r²SCAN gives Fe solute atom at an Hf lattice site near the I2 SF on (0001) of Hf (hafnium metal) [P6_3/mmc] (remark: not checked against measurements) a segregation energy (on the site nearest the fault plane, negative if bound) of -0.182 eV.

PBEsol on r2SCAN geometries gives In on Ga's site at the intrinsic stacking fault on (111) in GaSb [F-43m] (charge 0) (remark: not checked against measurements) a segregation energy (on the site nearest the fault plane, negative if bound) of -0.029 eV.

HSE06 on r2SCAN geometries predicts that substitutional I solute on the Te site at a coherent (111) twin boundary in CdTe (cadmium(II) telluride) [F-43m] (a rotation twin, charge +1) (remark: not checked against measurements) has a segregation energy (on the site nearest the fault plane, negative if bound, from the side of the polar fault on which the guest's energy is lower) of -0.005 eV.

r²SCAN predicts that the H interstitial at an extrinsic (0001) SF in GaN (gallium mononitride) [P6_3mc] (charge +1) (remark: not checked against measurements) has a segregation energy (on the lowest site in or beside the fault, negative if bound, from the side of the polar fault on which the guest's energy is lower) of 0.008 eV.

RPBE on r2SCAN geometries predicts that interstitial C atom at a coherent twin interface on the (112) plane of W (wolfram) [Im-3m] (remark: not checked against measurements; may not be converged with the cell's size) has a segregation energy (on the lowest site in the fault, negative if bound) of -1.851 eV.

r²SCAN predicts that As substituting for Al at an IDB*-type inversion domain boundary on (10-10) in AlN (aluminium nitride) [P6_3mc] (charge 0) (remark: not checked against measurements) has a segregation energy (on the site nearest the fault plane, negative if bound) of -0.138 eV.

HSE06 on r2SCAN geometries (VASP) gives Sb substituting for Ge at the I3-type (T2) stacking fault on the (0001) plane of Ge (germanium) [P6_3/mmc] (charge +1) (remark: not checked against measurements) a segregation energy (on the site nearest the fault plane, negative if bound) of 0.007 eV.

BEEF-vdW on rescaled rev-vdW-DF2 geometries predicts that Al in place of one Ti atom 4.2 Å below the Si-terminated C49-TiSi2(021) surface (axes a < c < b) (remark: the same calculation in rev-vdW-DF2 missed its lab check on pure metals; the real surface would probably be partly covered by its own adatoms; reference state: metastable, as a structure with a displaced host atom lies lower) has a segregation energy (from the like site 4.5 Å deep, negative if this site is favored) of 0.04 eV.

PBEsol on r2SCAN geometries predicts that Mn_Ru at the (111) intrinsic stacking fault in Ru (elemental ruthenium) [Fm-3m] (remark: not checked against measurements; this method finds another magnetic state) has a segregation energy (on the site nearest the fault plane, negative if bound) of -0.028 eV and a segregation energy (on the lowest site near the fault, negative if bound) of -0.024 eV.

HSE06 on r2SCAN geometries predicts that Si_P at the (110) APB in InP (indium monophosphide) [F-43m] (after sliding sideways from the ideal structure, charge -1) (remark: not checked against measurements; the reference site may not be converged) has a segregation energy (on the site nearest the fault plane, negative if bound) of -0.533 eV.

RPBE on rescaled rev-vdW-DF2 geometries predicts that Cl_Co in CoSi(100) (Co/Si-terminated, site depth 3.0 Å) (Cl relaxes off the site) (remark: the same calculation in rev-vdW-DF2 missed its lab check on pure metals; reference state: metastable, as a structure with a displaced host atom lies lower) has a segregation energy (from the like site 4.3 Å deep, negative if this site is favored) of -1.16 eV.

HSE06 on r2SCAN geometries predicts that He interstitial at the (0001) I2 stacking fault in CdS (cadmium monosulfide) [P6_3mc] (charge 0) (remark: not checked against measurements) has a segregation energy (on the lowest site in the fault, negative if bound) of 0.134 eV and a segregation energy (on the lowest site near the fault, negative if bound) of -0.001 eV.

r²SCAN predicts that Co_Al at the (111) intrinsic stacking fault in Al (aluminium) [Fm-3m] (remark: not checked against measurements; the reference site may not be converged) has a segregation energy (on the site nearest the fault plane, negative if bound) of 0.087 eV and a segregation energy (on the lowest site near the fault, negative if bound) of -0.058 eV.

RPBE on rescaled rev-vdW-DF2 geometries gives Cl in place of one Ti atom 2.2 Å below the TiN(100) surface (Cl relaxes off the site) (remark: the same calculation in rev-vdW-DF2 missed its lab check on pure metals; metastable, as the impurity lies over 1 eV lower away from the site; reference state: run without spin, though it may be magnetic) a segregation energy (from the like site 4.2 Å deep, negative if this site is favored) of 0.64 eV.

r²SCAN predicts that Pd_Al at the (112) APB in NiAl (nickel monoaluminide) [Pm-3m] (with a shift of 1/2[11-1]) (remark: not checked against measurements) has a segregation energy (on the site nearest the fault plane, negative if bound) of -0.740 eV.

PBEsol on r2SCAN geometries gives Mo on Re's site at the I2 stacking fault on (0001) in Re [P63/mmc] (remark: not checked against measurements) a segregation energy (on the site nearest the fault plane, negative if bound) of -0.201 eV.